According to r2SCAN+U, Fr2WF6 (I4/mmm) has a theoretical energy band gap of 2.35 eV. At the r2SCAN+rVV10 level, Se2S (P1) shows a theoretical energy band gap of 1.40 eV. At the HSE06 hybrid DFT level, ilmenite-type NaBiO3 shows a theoretical energy band gap of 2.65 eV. In the lab, it shows a band gap of 2.62 eV. At the HSE06 hybrid DFT level, SrAsH (#11) shows a theoretical energy band gap of 1.24 eV. According to HSE06 hybrid DFT, RaMg2(AsO4)2 (#148) has a theoretical energy band gap of 5.68 eV. At the r2SCAN meta-GGA level, Ti2Mo4Ga3C3 (#15) shows a theoretical energy band gap of 0.00 eV. According to HSE06 hybrid DFT, Cu2CoCl4 (#121) has a theoretical energy band gap of 3.04 eV. At the HSE06 hybrid DFT level, LiAc(SO4)2 (P-3m1) shows a theoretical energy band gap of 7.35 eV. According to r2SCAN meta-GGA, La4GeBi (#15) has a theoretical energy band gap of 0.00 eV. At the HSE06 hybrid DFT level, C9H7AgN2 (#4) shows a theoretical energy band gap of 3.78 eV. At the r2SCAN meta-GGA level, La4Ce3TbN8 (#166) (remark: 4f levels left out) shows a theoretical energy band gap of 0.00 eV. According to r2SCAN meta-GGA, Sr2Pd4Si3 (#64) has a theoretical energy band gap of 0.00 eV. At the HSE06 hybrid DFT level, C5H5N3O (P21/c) shows a theoretical energy band gap of 4.22 eV. At the HSE06 hybrid DFT level, SrCaMnTe3 (#63) shows a theoretical energy band gap of 2.17 eV. According to r2SCAN meta-GGA, Zr6RuGa2 (#189) has a theoretical energy band gap of 0.00 eV. According to GW (G0W0 from r2SCAN), delafossite AgCrO2 has a theoretical energy band gap of 2.48 eV. Measurements on AgCrO2 (R-3m) find a band gap of 1.68 eV. At the r2SCAN meta-GGA level, La5NiSn2 (Pbam) shows a theoretical energy band gap of 0.00 eV. According to r2SCAN+U, YbUO4 (#166) has a theoretical energy band gap of 0.00 eV. According to HSE06 hybrid DFT, Cs2KWF6 (#166) has a theoretical energy band gap of 2.65 eV. At the r2SCAN meta-GGA level, Y6RhGa2 (#189) shows a theoretical energy band gap of 0.00 eV. At the HSE06 hybrid DFT level, AgCu2InS4 (#121) shows a theoretical energy band gap of 0.00 eV. According to HSE06 hybrid DFT, Ba2Ca2BiSbSe (#107) has a theoretical energy band gap of 0.97 eV. At the HSE06 hybrid DFT level, Ac2HgOsO8 (#12) shows a theoretical energy band gap of 1.98 eV. According to GW (G0W0 from r2SCAN), K2YNb5O15 (#65) has a theoretical energy band gap of 3.20 eV.